DFT results

According to r2SCAN, H_i in hexagonal Ti4GaN3 (P6_3/mmc, no. 194) has a binding energy of an extra hydrogen atom to the host lattice of -0.46 eV, a V(host + one H atom) − V(host) of 2.9 Å3 and a change in total magnetization of the cell upon insertion of one H atom of 0.00 μB. According to r²SCAN+rVV10, H_i in monoclinic Zn2MgTe3 (Cc, no. 9) has a binding energy of an extra hydrogen atom to the host lattice of -1.84 eV, a V(host + one H atom) − V(host) of 1.7 Å3 and a change in total magnetization of the cell upon insertion of one H atom of 1 μB. At the r2SCAN level, H_i in hexagonal Al3Cu2La (P6/mmm, no. 191) shows a binding energy of an extra hydrogen atom to the host lattice of -0.21 eV, a V(host + one H atom) − V(host) of 1.5 Å3 and a change in total magnetization of the cell upon insertion of one H atom of 0.00 μB. At the r²SCAN+rVV10 level, H_i in tetragonal Ir2RbSb2 (I4/mmm, no. 139) shows a binding energy of an extra hydrogen atom to the host lattice of -0.53 eV, a V(host + one H atom) − V(host) of 2.2 Å3 and a change in total magnetization of the cell upon insertion of one H atom of 0.00 μB. At the r2SCAN level, H_i in Ni2In-type GaPtMn shows a binding energy of an extra hydrogen atom to the host lattice of -0.81 eV, a V(host + one H atom) − V(host) of 5.6 Å3 and a change in total magnetization of the cell upon insertion of one H atom of 0.00 μB. According to r²SCAN+rVV10, H_i in tetragonal BeHg4Se5 (I-4, no. 82) (remark: may include the filling of a band) has a binding energy of an extra hydrogen atom to the host lattice of -1.06 eV. According to r2SCAN, H_i in tetragonal PtFe2 (I4_1/amd, no. 141) has a binding energy of an extra hydrogen atom to the host lattice of -0.07 eV, a V(host + one H atom) − V(host) of 0.8 Å3, a change in total magnetization of the cell upon insertion of one H atom of -0.60 μB and a drop in the cell's total magnetization with one H atom added of 0.60 μB. According to r2SCAN, H_i in trigonal Co2Mn (P-3m1, no. 164) has a binding energy of an extra hydrogen atom to the host lattice of -0.36 eV, a V(host + one H atom) − V(host) of 3.6 Å3, a change in total magnetization of the cell upon insertion of one H atom of 0.07 μB and a drop in the cell's total magnetization with one H atom added of -0.07 μB. At the r2SCAN level, H_i in α-Pd3Mg (I4/mmm, no. 139) shows a binding energy of an extra hydrogen atom to the host lattice of 0.39 eV, a V(host + one H atom) − V(host) of 2.7 Å3 and a change in total magnetization of the cell upon insertion of one H atom of 0.00 μB. At the r2SCAN level, H_i in orthorhombic Co3B (Pnma, no. 62) shows a binding energy of an extra hydrogen atom to the host lattice of -0.18 eV and a V(host + one H atom) − V(host) of 2.2 Å3. At the r2SCAN level, H_i in ZrCuSiAs-type MnLaAsO shows a binding energy of an extra hydrogen atom to the host lattice of -0.82 eV, a V(host + one H atom) − V(host) of 1.5 Å3 and a change in total magnetization of the cell upon insertion of one H atom of 1 μB. According to r2SCAN, H_i in orthorhombic Fe6Ba2O11 (Pnnm, no. 58) has a binding energy of an extra hydrogen atom to the host lattice of 0.13 eV, a V(host + one H atom) − V(host) of 3.5 Å3 and a change in total magnetization of the cell upon insertion of one H atom of 1 μB. At the r2SCAN level, H_i in hexagonal NbCaB4 (P6/mmm, no. 191) (remark: in a cell of 18 atoms) shows a binding energy of an extra hydrogen atom to the host lattice of -0.39 eV and a V(host + one H atom) − V(host) of 2.0 Å3. According to r2SCAN, H_i in tetragonal PtRu2U (P4/mmm, no. 123) has a binding energy of an extra hydrogen atom to the host lattice of -0.07 eV, a V(host + one H atom) − V(host) of 2.2 Å3 and a change in total magnetization of the cell upon insertion of one H atom of 0.00 μB. According to r2SCAN, H_i in tetragonal PtFe4 (I4/m, no. 87) has a binding energy of an extra hydrogen atom to the host lattice of -0.40 eV, a V(host + one H atom) − V(host) of 2.5 Å3, a change in total magnetization of the cell upon insertion of one H atom of -0.36 μB and a drop in the cell's total magnetization with one H atom added of 0.36 μB. At the r2SCAN level, H_i in hexagonal Zr10Si3Sb3 (P-62m, no. 189) shows a binding energy of an extra hydrogen atom to the host lattice of 0.57 eV, a V(host + one H atom) − V(host) of 1.7 Å3 and a change in total magnetization of the cell upon insertion of one H atom of 0.00 μB. According to r2SCAN, interstitial H in TbAgIn2 (Cmcm) (remark: 4f moments left out) has a binding energy of an extra hydrogen atom to the host lattice of -0.04 eV, a V(host + one H atom) − V(host) of 4.2 Å3 and a change in total magnetization of the cell upon insertion of one H atom of 0.00 μB. At the r2SCAN level, H_i in rhombohedral Pt6Fe7 (R-3m, no. 166) shows a binding energy of an extra hydrogen atom to the host lattice of -0.39 eV and a V(host + one H atom) − V(host) of 4.0 Å3. At the r2SCAN level, H_i in orthorhombic GaPdTm (Pnma, no. 62) (remark: 4f moments left out) shows a binding energy of an extra hydrogen atom to the host lattice of 0.12 eV, a V(host + one H atom) − V(host) of 3.1 Å3 and a change in total magnetization of the cell upon insertion of one H atom of 0.00 μB. According to PBEsol, H_i in orthorhombic ZrGe2 (Cmcm, no. 63) has a binding energy of an extra hydrogen atom to the host lattice of -0.87 eV, a V(host + one H atom) − V(host) of 4.2 Å3 and a change in total magnetization of the cell upon insertion of one H atom of 0.00 μB. At the r2SCAN level, H_i in rhombohedral Zn7Mg6 (R-3m, no. 166) shows a binding energy of an extra hydrogen atom to the host lattice of -0.17 eV, a V(host + one H atom) − V(host) of 2.1 Å3 and a change in total magnetization of the cell upon insertion of one H atom of 0.00 μB. According to r2SCAN, interstitial H in Zr2InN (P63/mmc) has a binding energy of an extra hydrogen atom to the host lattice of -0.08 eV, a V(host + one H atom) − V(host) of 1.4 Å3 and a change in total magnetization of the cell upon insertion of one H atom of 0.00 μB. According to r2SCAN, H_i in hexagonal Hf4AlN3 (P6_3/mmc, no. 194) has a binding energy of an extra hydrogen atom to the host lattice of -0.04 eV, a V(host + one H atom) − V(host) of 0.2 Å3 and a change in total magnetization of the cell upon insertion of one H atom of 0.00 μB. At the r2SCAN level, interstitial H in KAg3Mn(CN)6 (P312) shows a binding energy of an extra hydrogen atom to the host lattice of -1.50 eV, a V(host + one H atom) − V(host) of -6.4 Å3 and a change in total magnetization of the cell upon insertion of one H atom of 1 μB.